| Crystal | Space group | System | Theory | Result |
|---|---|---|---|---|
| ordered SnS₁.₅Se₀.₅ | - | freestanding sheet | HISS | E_vac − E_VBM 7.4 eV |
| NbRh₂Zn(100) surface | I4/mmm | 6.1 Å film | HSE | theoretical electronic band gap 0.0 eV |